Calculated properties

At the rev-vdW-DF2 level, a neutral vacancy on the tin sublattice (site 2 of 2) in tantalum tin selenide TaSn4Se10 in P-3m1 (45-atom cell, chemical potentials of the pure elements) (remark: doubtful: it includes the strain energy of another functional's geometry) shows a formation energy of 2.50 eV.